1. amorphous multicomponent oxide with In, Ga and Zn cations in a mole ratio of 5:1:6, O atom (bonded to 3 In and 1 Zn at 1.99 to 2.31 Å), defect-free, quenched sample 2: LAK on r2SCAN geometries (remark: such values missed their lab check; a learned potential made the glass) oxygen-17 quadrupolar coupling C_Q -2.45 MHz
2. amorphous multicomponent oxide with In, Ga and Zn cations in a mole ratio of 4:2:3, O atom (bonded to 1 In, 1 Ga and 1 Zn; 2.92 Å from the defect) at interstitial H (charge +1; as a hydroxyl; nearest metals Zn at 2.3 Å, Zn at 2.4 Å, In at 2.7 Å, In at 2.8 Å and Ga at 2.9 Å): HSE06 on r2SCAN geometries (remark: such values missed their lab check; a learned potential made the glass; the structure isn't a minimum in HSE06; includes a lasting rearrangement of the glass) oxygen-17 quadrupolar coupling C_Q 5.55 MHz
3. amorphous multicomponent oxide with In, Ga and Zn cations in a mole ratio of 5:1:3, O atom (bonded to 2 In, 1 Ga and 1 Zn; 3.90 Å from the defect) at an O vacancy holding one H (charge -1; as H on metal; the missing O was bonded to 3 In and 1 Zn; nearest metals In at 1.7 Å, Zn at 2.1 Å, In at 2.5 Å, In at 2.6 Å and In at 3.4 Å): LAK on r2SCAN geometries (remark: such values missed their lab check; a learned potential made the glass; it may ionize in a larger cell; metals trap two of the electrons, and in HSE06 such forms are almost never as stable as charge +1) oxygen-17 quadrupolar coupling C_Q -2.98 MHz
4. InGaZnO$_{4}$ (amorphous, low density, 5.24 g/cm³), O atom (bonded to 1 In, 1 Ga and 2 Zn; 2.56 Å from the defect) at an O vacancy (charge +2; the missing O was bonded to 2 Ga and 2 Zn; nearest metals Zn at 1.8 Å, Zn at 2.5 Å, Ga at 2.5 Å, Ga at 2.6 Å and Zn at 3.5 Å): r2SCAN meta-GGA (remark: such values missed their lab check; a learned potential made the glass; includes a lasting rearrangement of the glass) oxygen-17 quadrupolar coupling C_Q 3.27 MHz, electric field gradient asymmetry parameter 0.59
5. amorphous multicomponent oxide with In, Ga and Zn cations in a mole ratio of 10:1:1, O atom (bonded to 3 In at 2.06 to 2.18 Å) (the higher in coupling of 2 such), defect-free, quenched sample 1: r2SCAN meta-GGA (remark: such values missed their lab check; a learned potential made the glass) oxygen-17 quadrupolar coupling C_Q 5.94 MHz, electric field gradient asymmetry parameter 0.52
6. amorphous multicomponent oxide with In, Ga and Zn cations in a mole ratio of 2:3:1, O atom (bonded to 1 In and 3 Ga; to 3 Ga without the defect; 2.46 Å from the defect) at interstitial H (charge -1; as H on metal; nearest metals Ga at 1.8 Å, In at 2.0 Å, Ga at 2.8 Å, Ga at 3.0 Å and Ga at 3.2 Å): HSE06 on r2SCAN geometries (remark: such values missed their lab check; a learned potential made the glass; usually not the lowest form at this charge) oxygen-17 quadrupolar coupling C_Q 3.55 MHz
7. amorphous multicomponent oxide with In, Ga and Zn cations in a mole ratio of 2:1:2, O atom (bonded to 1 In, 1 Ga and 1 Zn; to 2 In, 1 Ga and 1 Zn without the defect; 2.99 Å from the defect) at an O vacancy (charge +2; the missing O was bonded to 2 Ga and 1 Zn; nearest metals Zn at 2.1 Å, Ga at 2.3 Å, Ga at 2.8 Å, Zn at 3.1 Å and In at 3.1 Å): LAK on r2SCAN geometries (remark: such values missed their lab check; a learned potential made the glass) oxygen-17 quadrupolar coupling C_Q -3.34 MHz
8. amorphous In-Zn oxide (In:Zn = 1:1), O atom (bonded to 2 In and 1 Zn; 3.55 Å from the defect) at an O vacancy holding one H (charge +1; as H on metal; the missing O was bonded to 3 In and 1 Zn; nearest metals Zn at 2.0 Å, In at 2.2 Å, In at 2.2 Å, In at 2.7 Å and Zn at 3.3 Å): r2SCAN meta-GGA (remark: such values missed their lab check; a learned potential made the glass; the sign means little, as η is near 1) oxygen-17 quadrupolar coupling C_Q 3.65 MHz, electric field gradient asymmetry parameter 0.98